DFT results

According to r²SCAN+rVV10, AuSe3 (Pnma) has a N_5d(EF) of Au in states/(eV·Au atom) of 0.31 and a N_4p(EF) of Se in states/(eV·Se atom) of 0.42.
According to r²SCAN+rVV10, La2Sc2CBi2 (I4/mmm) has a logarithmic volume derivative of the magnetic moment of 3.04 and a bulk modulus B of 71.2 GPa.
According to r2SCAN, W4Rh5Zn (P4/mmm) has an ε′(633 nm) of 3.0 and an imaginary permittivity ε″ at 633 nm of 36.
According to r²SCAN shifted to the HSE06 gap, AcMoO4Br (C2/m) has a refractive index at 589 nm for light polarized along b of 1.88, a refractive index at 589 nm normal to the ab plane of 1.99 and a refractive index na at 589 nm of 2.01.
According to r²SCAN+rVV10, LaZnBi2 (P4/nmm) has a mean atomic volume of 27.7 Å³/atom.
According to r2SCAN, Rb2In4O7 (P-31m) has a mean Bader atomic volume of rubidium of 23.1 Å^3, a mean Bader atomic volume of indium of 13.0 Å^3 and a mean Bader atomic volume of oxygen of 15.0 Å^3.
According to r2SCAN, the 121Sb Mössbauer spectrum of Ag2SbO4 (P4122) has an isomer shift (IS) at the Sb site relative to InSb of 7.12 mm/s, a Sb quadrupole coupling constant of 2.07 mm/s, an EFG tensor eigenvalue Vzz for Sb of -4.71 ×10²¹ V/m² and an EFG asymmetry parameter η at the Sb site of 0.76.
According to r2SCAN, RaPtH3 (C2/c) has a formation energy from the elements of -0.59 eV/atom.
At the r2SCAN level, Sc2RhAu (P4/mmm) shows a N(EF) with SOC of 0.53 per eV per atom.
At the r2SCAN level, KMgRhF6 (Imma) shows an effective mass of holes in the b direction of 1.9 mₑ and a mh* (∥ c) of 41 mₑ.
At the r2SCAN level, KNb8O14 (Pbam) shows a mean Bader atomic volume of potassium of 16.9 Å^3, a mean Bader atomic volume of niobium of 11.1 Å^3 and a mean Bader atomic volume of oxygen of 12.8 Å^3.
At the HSE06 level, Sb6O13 (Imm2) shows a computed band gap Eg of 3.22 eV.